Relaxed structures from a DFT study of Cu on Ga's site at the P core of the 30° Shockley partial in GaP (F-43m)

They can include metastable forms and reference structures, such as a clean host or a free molecule. Learned potentials proposed many of the starting structures, and made any amorphous part.

The defect in the dipole's cell (CuGa287P288, charge -3, net moment 1 μB), relaxed in r2SCAN:
576
Lattice="20.6184 -18.908 0.9328 19.5518 18.908 -0.8187 0 0 15.4207" pbc="T T T"
P 12.012 9.04 -0.345
Ga 27.624 9.843 -0.272
P 16.531 5.894 -0.178
Ga 25.44 6.68 -0.195
P 18.739 9.032 -0.156
P 25.413 9.033 -0.198
Ga 14.254 9.819 -0.224
P 14.284 12.187 -0.198
Ga 16.585 3.534 -0.115
Ga 23.284 3.533 -0.093
P 23.223 5.891 -0.145
Ga 18.759 6.674 -0.145
Ga 20.967 9.819 -0.149
P 20.971 12.175 -0.114
Ga 16.527 12.969 -0.124
Ga 23.195 12.972 -0.138
P 23.218 15.318 -0.067
Ga 14.618 0.388 0.034
Ga 21.182 0.385 0.041
P 16.59 15.329 -0.04
Ga 18.835 16.132 -0.012
P 12.475 -0.446 0.102
Ga 25.825 -2.746 0.229
Ga 12.479 -2.806 0.263
P 28.167 -6.669 0.387
Ga 10.317 -6.046 0.445
P 30.425 -3.447 0.388
Ga 30.406 -5.836 0.48
P 10.339 -3.743 0.455
P 8.071 -6.732 0.578
Ga 5.865 -2.73 0.693
Ga 32.695 -2.701 0.827
P 5.959 -0.406 0.93
Ga 3.82 0.383 0.932
P 39.627 -0.408 1.07
Ga 37.435 0.394 1.124
P 32.867 -0.355 1.23
P 4.086 2.75 1.173
Ga 6.387 3.48 1.318
P 6.39 5.881 1.333
Ga 33.167 3.603 1.444
P 33.203 5.951 1.48
Ga 8.634 6.653 1.505
P 9.144 -0.542 1.63
P 10.973 2.683 1.63
P 30.953 2.887 1.61
Ga 28.76 6.736 1.612
P 28.745 9.077 1.633
Ga 10.891 9.858 1.557
Ga 13.184 3.516 1.727
P 13.158 5.888 1.656
P 26.56 5.904 1.724
Ga 15.39 6.672 1.735
P 15.384 9.038 1.716
Ga 24.304 9.828 1.739
P 17.723 2.747 1.836
P 24.404 2.749 1.839
Ga 19.942 3.532 1.847
Ga 26.613 3.544 1.777
P 19.884 5.89 1.791
Ga 22.107 6.677 1.783
P 22.083 9.033 1.775
Ga 17.619 9.821 1.769
P 17.638 12.182 1.805
P 24.304 12.177 1.769
Ga 19.872 12.974 1.824
P 28.885 -0.389 1.882
Ga 11.262 0.326 1.943
Ga 24.532 0.39 1.936
P 19.923 15.331 1.905
Ga 22.158 16.141 1.89
P 15.665 -0.401 2.01
P 22.322 -0.403 1.973
Ga 17.863 0.39 1.979
P 18.012 -16.144 2.124
Ga 20.244 -15.352 2.098
P 20.232 -3.545 2.106
Ga 15.771 -2.759 2.123
Ga 22.454 -2.76 2.109
P 20.302 -12.987 2.17
Ga 15.868 -12.183 2.224
Ga 22.54 -12.208 2.186
P 15.87 -9.827 2.245
P 22.553 -9.839 2.207
Ga 18.092 -9.046 2.204
P 18.068 -6.687 2.186
P 24.778 -6.69 2.222
Ga 20.29 -5.904 2.172
P 13.574 -3.565 2.205
P 26.971 -3.535 2.198
Ga 29.204 -2.709 2.239
Ga 30.94 0.629 2.241
Ga 24.791 -9.056 2.252
Ga 13.612 -5.918 2.254
Ga 27.014 -5.898 2.29
Ga 9.183 -2.813 2.286
P 29.278 -9.864 2.39
Ga 11.423 -9.074 2.366
P 11.41 -6.736 2.387
P 31.532 -6.665 2.441
Ga 6.965 -5.913 2.518
P 6.971 -3.582 2.571
Cu 7.263 0.379 2.645
Ga 33.785 -5.911 2.652
P 33.838 -3.548 2.736
Ga 36.107 -2.778 2.829
P 2.734 -0.405 2.865
Ga 0.551 0.395 2.92
P 36.334 -0.419 3.035
Ga 34.145 0.361 3.13
P 7.518 2.614 3.191
P 34.25 2.753 3.328
Ga 32.099 6.727 3.427
Ga 9.714 3.441 3.466
Ga 29.887 3.7 3.549
P 9.782 5.846 3.453
P 29.859 6.022 3.54
P 12.019 9.051 3.51
Ga 12.005 6.667 3.556
Ga 14.257 9.831 3.631
Ga 27.634 9.852 3.578
P 14.348 2.743 3.693
P 27.726 2.76 3.697
Ga 16.575 3.527 3.742
P 16.527 5.89 3.678
P 23.229 5.894 3.709
Ga 18.756 6.673 3.711
Ga 25.446 6.691 3.657
P 18.742 9.034 3.698
P 25.419 9.044 3.655
Ga 20.97 9.825 3.706
P 14.281 12.199 3.66
P 20.985 12.183 3.739
Ga 16.524 12.974 3.735
Ga 23.213 12.988 3.712
Ga 27.8 0.377 3.826
P 21.072 2.746 3.785
Ga 23.285 3.535 3.761
P 16.58 15.334 3.825
P 23.269 15.339 3.783
Ga 18.825 16.133 3.846
P 18.998 -0.401 3.909
P 25.604 -0.403 3.903
Ga 14.481 0.387 3.901
Ga 21.202 0.388 3.89
P 21.342 -16.143 4.016
Ga 23.601 -15.367 4.034
Ga 19.106 -2.758 4.023
P 12.273 -0.419 3.961
Ga 16.909 -15.351 4.069
P 16.966 -12.985 4.135
P 23.652 -12.992 4.112
Ga 19.192 -12.2 4.104
P 19.203 -9.835 4.13
Ga 21.433 -9.054 4.13
P 21.412 -6.69 4.109
Ga 16.949 -5.903 4.114
Ga 23.643 -5.909 4.134
P 16.896 -3.547 4.053
P 23.586 -3.549 4.06
Ga 12.428 -2.769 4.117
Ga 25.815 -2.755 4.092
Ga 25.902 -12.214 4.178
P 25.918 -9.837 4.192
Ga 14.759 -9.045 4.184
P 14.736 -6.694 4.172
P 28.171 -6.666 4.242
P 30.439 -3.443 4.238
P 12.546 -9.841 4.269
Ga 28.161 -9.051 4.293
Ga 10.267 -5.892 4.296
Ga 30.412 -5.834 4.332
P 10.223 -3.529 4.284
P 8.064 -6.711 4.426
Ga 5.941 -2.699 4.553
P 6.195 -0.367 4.564
Ga 32.731 -2.733 4.669
Ga 31.007 0.626 4.723
Ga 3.993 0.367 4.756
P 39.584 -0.407 4.939
Ga 37.389 0.395 5.006
P 4.112 2.752 5.012
Ga 6.398 3.515 5.039
P 33.055 -0.412 5.076
P 6.398 5.897 5.18
Ga 33.187 3.609 5.278
P 33.211 5.956 5.333
Ga 8.646 6.654 5.343
P 30.989 2.872 5.426
Ga 10.892 9.86 5.411
P 10.946 2.692 5.469
P 13.152 5.88 5.511
Ga 28.755 6.747 5.491
P 28.742 9.087 5.496
Ga 13.173 3.504 5.587
Ga 26.605 3.549 5.613
P 19.884 5.889 5.645
P 26.556 5.909 5.579
Ga 15.386 6.668 5.59
Ga 22.107 6.675 5.636
P 15.384 9.036 5.569
P 22.081 9.032 5.629
Ga 17.62 9.819 5.623
Ga 24.303 9.823 5.594
P 24.298 12.173 5.627
P 29.062 -0.34 5.727
P 17.722 2.747 5.689
P 24.397 2.749 5.695
Ga 19.942 3.53 5.701
P 17.643 12.18 5.656
Ga 19.877 12.975 5.674
Ga 22.17 16.145 5.724
P 15.656 -0.401 5.826
P 22.299 -0.405 5.842
Ga 17.856 0.389 5.811
Ga 24.5 0.39 5.816
P 19.934 15.333 5.752
Ga 11.121 0.355 5.888
P 18.002 -16.143 5.983
Ga 20.238 -15.352 5.951
P 20.3 -12.986 6.024
Ga 22.539 -12.203 6.036
P 18.065 -6.685 6.045
Ga 20.288 -5.905 6.03
P 13.561 -3.558 6.037
P 20.227 -3.545 5.966
Ga 15.761 -2.758 5.965
Ga 22.448 -2.762 5.968
Ga 15.873 -12.179 6.077
P 15.871 -9.823 6.104
P 22.555 -9.835 6.061
Ga 24.794 -9.052 6.107
Ga 18.092 -9.044 6.061
P 24.786 -6.683 6.076
Ga 13.607 -5.91 6.098
Ga 27.025 -5.886 6.143
P 26.994 -3.518 6.05
Ga 29.232 -2.677 6.087
P 29.282 -9.864 6.245
Ga 11.418 -9.059 6.196
P 11.4 -6.717 6.191
P 31.531 -6.663 6.299
Ga 9.167 -2.834 6.311
Ga 6.961 -5.936 6.38
P 6.961 -3.603 6.449
Ga 33.781 -5.908 6.517
P 33.827 -3.544 6.615
Ga 7.087 0.354 6.624
Ga 36.092 -2.766 6.695
P 2.77 -0.397 6.658
Ga 0.578 0.396 6.737
P 9.199 -0.572 6.806
P 36.267 -0.402 6.928
Ga 34.06 0.42 7.049
P 7.462 2.71 7.024
P 34.238 2.785 7.193
Ga 9.745 3.425 7.332
P 9.766 5.83 7.311
Ga 32.091 6.731 7.278
Ga 29.893 3.597 7.383
P 29.874 5.953 7.385
Ga 11.999 6.655 7.411
P 12.013 9.042 7.364
Ga 27.624 9.849 7.436
P 14.359 2.736 7.548
P 27.708 2.776 7.542
P 16.529 5.893 7.533
Ga 25.44 6.681 7.515
P 25.414 9.035 7.512
Ga 14.256 9.821 7.485
P 14.286 12.189 7.512
Ga 27.877 0.423 7.619
P 21.067 2.743 7.642
Ga 16.578 3.532 7.596
Ga 23.282 3.533 7.618
P 23.222 5.891 7.566
Ga 18.758 6.674 7.566
P 18.741 9.034 7.554
Ga 20.969 9.823 7.561
P 20.977 12.181 7.596
Ga 16.53 12.97 7.585
Ga 23.203 12.977 7.568
P 23.235 15.331 7.641
P 25.664 -0.392 7.728
P 16.594 15.331 7.67
Ga 18.841 16.133 7.695
P 12.393 -0.421 7.798
P 18.962 -0.4 7.768
Ga 14.56 0.378 7.755
Ga 21.173 0.385 7.752
P 21.351 -16.141 7.863
Ga 23.606 -15.36 7.864
Ga 16.909 -15.347 7.929
P 16.878 -3.542 7.907
P 23.595 -3.543 7.911
Ga 19.092 -2.758 7.878
Ga 25.825 -2.746 7.939
P 16.966 -12.983 7.991
P 23.653 -12.989 7.961
Ga 19.193 -12.199 7.959
Ga 25.902 -12.216 8.026
P 19.206 -9.835 7.984
P 25.918 -9.839 8.048
Ga 21.435 -9.053 7.985
Ga 14.748 -9.043 8.038
P 14.72 -6.687 8.026
P 21.417 -6.689 7.963
Ga 16.937 -5.9 7.969
Ga 23.648 -5.905 7.987
Ga 12.45 -2.777 7.972
P 12.528 -9.824 8.12
Ga 28.161 -9.053 8.147
P 28.168 -6.67 8.099
P 30.425 -3.447 8.098
Ga 10.311 -6.004 8.162
Ga 30.407 -5.836 8.19
P 10.305 -3.697 8.164
P 8.072 -6.726 8.284
Ga 5.901 -2.756 8.406
Ga 32.694 -2.702 8.537
P 5.977 -0.393 8.579
Ga 3.812 0.395 8.639
P 39.637 -0.407 8.775
Ga 37.441 0.394 8.832
P 32.866 -0.355 8.939
P 4.069 2.76 8.875
Ga 6.349 3.514 8.939
P 6.388 5.892 9.038
Ga 33.167 3.603 9.152
P 33.203 5.952 9.186
Ga 8.642 6.646 9.204
P 10.969 2.684 9.334
P 30.953 2.888 9.319
Ga 28.76 6.736 9.321
P 28.745 9.078 9.341
Ga 10.891 9.854 9.267
Ga 13.188 3.512 9.437
P 13.155 5.884 9.366
P 26.56 5.904 9.434
Ga 15.389 6.67 9.446
P 15.383 9.036 9.426
Ga 24.302 9.82 9.449
P 17.717 2.745 9.546
P 24.404 2.749 9.548
Ga 26.613 3.544 9.486
P 19.882 5.888 9.501
Ga 22.105 6.674 9.494
P 22.08 9.03 9.485
Ga 17.619 9.82 9.479
P 17.638 12.182 9.515
P 24.297 12.17 9.481
Ga 19.873 12.973 9.533
P 9.139 -0.592 9.565
P 28.885 -0.39 9.592
Ga 24.532 0.39 9.645
Ga 19.938 3.529 9.557
P 19.924 15.332 9.615
Ga 22.16 16.135 9.596
P 15.637 -0.4 9.727
P 22.322 -0.403 9.679
Ga 11.233 0.343 9.703
Ga 17.843 0.388 9.691
P 18.015 -16.144 9.834
Ga 20.246 -15.352 9.802
P 20.231 -3.545 9.813
Ga 15.759 -2.757 9.835
Ga 22.453 -2.761 9.817
P 20.302 -12.987 9.878
Ga 15.868 -12.182 9.931
Ga 22.54 -12.207 9.89
P 22.553 -9.839 9.916
Ga 18.091 -9.046 9.912
P 18.067 -6.687 9.893
P 24.778 -6.69 9.932
Ga 20.29 -5.905 9.881
P 13.556 -3.553 9.912
P 26.972 -3.535 9.908
Ga 29.204 -2.709 9.949
P 15.87 -9.827 9.952
Ga 24.79 -9.056 9.962
Ga 13.605 -5.908 9.965
Ga 27.014 -5.899 10
Ga 30.939 0.629 9.95
P 29.279 -9.87 10.101
Ga 11.42 -9.064 10.076
P 11.402 -6.721 10.1
Ga 9.177 -2.846 10.069
P 31.532 -6.668 10.152
Ga 6.961 -5.947 10.23
P 6.97 -3.61 10.293
Ga 33.784 -5.913 10.362
P 33.838 -3.549 10.446
Ga 36.106 -2.779 10.538
Ga 7.229 0.366 10.489
P 2.738 -0.406 10.573
Ga 0.545 0.395 10.629
P 36.332 -0.419 10.74
Ga 34.143 0.362 10.837
P 7.481 2.715 10.887
P 34.25 2.753 11.037
Ga 32.1 6.724 11.133
Ga 9.763 3.426 11.191
P 9.769 5.829 11.17
P 29.859 6.021 11.25
P 12.012 9.039 11.222
Ga 29.886 3.699 11.258
Ga 12.003 6.653 11.269
Ga 14.253 9.823 11.342
Ga 27.635 9.841 11.29
P 14.344 2.734 11.408
P 27.726 2.759 11.407
P 16.523 5.886 11.389
P 23.228 5.892 11.419
Ga 18.754 6.67 11.422
Ga 25.446 6.687 11.367
P 18.739 9.031 11.409
P 25.418 9.04 11.366
Ga 20.968 9.821 11.417
P 14.277 12.193 11.37
Ga 16.521 12.97 11.445
Ga 23.208 12.975 11.426
Ga 27.8 0.376 11.535
P 21.072 2.744 11.493
Ga 16.573 3.523 11.455
Ga 23.285 3.533 11.47
P 20.98 12.18 11.451
P 16.575 15.331 11.534
P 23.251 15.332 11.5
P 19.001 -0.402 11.61
P 25.604 -0.403 11.611
Ga 14.469 0.378 11.638
Ga 21.204 0.387 11.595
Ga 18.819 16.131 11.555
P 21.339 -16.142 11.727
Ga 23.59 -15.357 11.743
Ga 19.107 -2.76 11.73
P 12.247 -0.419 11.731
Ga 16.909 -15.351 11.778
P 16.966 -12.985 11.844
P 23.647 -12.988 11.823
Ga 19.192 -12.2 11.813
P 19.202 -9.836 11.838
Ga 21.432 -9.054 11.84
P 21.412 -6.691 11.818
Ga 16.95 -5.906 11.822
Ga 23.642 -5.909 11.844
P 16.897 -3.549 11.757
P 23.586 -3.549 11.769
Ga 12.43 -2.77 11.841
Ga 25.815 -2.755 11.802
Ga 25.895 -12.215 11.89
P 25.917 -9.839 11.903
Ga 14.76 -9.048 11.89
P 14.737 -6.696 11.876
P 30.439 -3.445 11.949
P 12.548 -9.845 11.972
Ga 28.161 -9.054 12.004
P 28.171 -6.669 11.953
Ga 10.272 -5.91 12.031
Ga 30.411 -5.836 12.043
P 10.229 -3.546 12.05
P 8.066 -6.724 12.141
Ga 5.935 -2.785 12.266
Ga 32.731 -2.734 12.379
P 6.121 -0.425 12.416
Ga 31.007 0.626 12.432
Ga 3.91 0.383 12.498
P 39.575 -0.408 12.644
Ga 37.381 0.395 12.712
P 4.087 2.754 12.731
P 33.055 -0.412 12.784
Ga 6.357 3.518 12.818
P 6.391 5.895 12.893
Ga 33.188 3.608 12.987
P 33.211 5.954 13.041
P 30.988 2.871 13.136
Ga 8.643 6.648 13.065
Ga 10.89 9.856 13.123
P 10.933 2.662 13.212
P 13.144 5.868 13.226
Ga 28.755 6.742 13.202
P 28.743 9.08 13.208
Ga 13.174 3.49 13.302
Ga 26.605 3.547 13.323
P 26.555 5.907 13.29
Ga 15.382 6.661 13.301
Ga 22.107 6.673 13.346
P 15.379 9.029 13.279
P 22.079 9.029 13.34
Ga 17.616 9.814 13.334
Ga 24.301 9.816 13.305
P 24.293 12.165 13.342
P 29.062 -0.34 13.437
P 17.726 2.746 13.398
P 24.397 2.748 13.405
Ga 19.945 3.53 13.411
P 19.885 5.888 13.355
P 17.637 12.175 13.367
Ga 19.871 12.969 13.387
Ga 22.152 16.137 13.446
P 15.686 -0.408 13.531
P 22.301 -0.405 13.549
Ga 17.878 0.389 13.516
Ga 24.501 0.389 13.525
P 19.92 15.328 13.461
P 18 -16.143 13.693
Ga 20.236 -15.35 13.666
P 20.297 -12.985 13.735
Ga 20.289 -5.906 13.739
P 13.578 -3.572 13.745
P 20.229 -3.547 13.674
Ga 15.775 -2.765 13.676
Ga 22.449 -2.762 13.676
Ga 11.144 0.334 13.724
Ga 15.874 -12.18 13.786
Ga 22.536 -12.203 13.752
P 15.872 -9.825 13.811
P 22.554 -9.835 13.772
Ga 24.793 -9.052 13.819
Ga 18.093 -9.046 13.771
P 18.067 -6.687 13.753
P 24.785 -6.683 13.786
Ga 13.617 -5.924 13.807
P 26.993 -3.518 13.76
Ga 29.232 -2.677 13.797
Ga 11.424 -9.082 13.906
P 11.415 -6.746 13.904
Ga 27.024 -5.887 13.853
P 29.279 -9.869 13.957
P 31.529 -6.667 14.009
Ga 6.959 -5.957 14.094
Ga 9.161 -2.878 14.081
Ga 33.78 -5.911 14.227
P 6.95 -3.625 14.179
P 33.825 -3.546 14.324
Ga 36.089 -2.767 14.405
P 2.732 -0.406 14.386
Ga 0.551 0.397 14.448
Ga 7.044 0.367 14.465
P 36.264 -0.403 14.637
P 9.155 -0.603 14.77
Ga 34.058 0.42 14.759
P 7.454 2.712 14.761
P 34.237 2.785 14.904
P 9.761 5.834 15.03
Ga 32.094 6.723 14.989
Ga 9.744 3.432 15.071
Ga 29.893 3.594 15.094
P 29.875 5.95 15.097
Ga 11.997 6.654 15.126
Ga 27.876 0.422 15.329
P 14.367 2.738 15.261
P 27.708 2.775 15.253
P 25.663 -0.392 15.439
P 21.069 2.743 15.352
P 18.975 -0.401 15.476
P 21.346 -16.142 15.577
Ga 23.603 -15.362 15.609
Ga 16.908 -15.347 15.641
P 16.888 -3.547 15.618
P 23.595 -3.543 15.622
Ga 19.1 -2.759 15.588
P 16.965 -12.982 15.702
P 23.65 -12.99 15.675
Ga 19.192 -12.199 15.672
P 19.205 -9.835 15.695
Ga 21.435 -9.053 15.697
Ga 14.752 -9.049 15.748
P 14.728 -6.695 15.737
P 21.417 -6.689 15.674
Ga 16.943 -5.905 15.68
Ga 23.648 -5.905 15.698
Ga 25.9 -12.22 15.755
P 12.533 -9.835 15.832
P 25.917 -9.841 15.757
Ga 28.159 -9.053 15.859
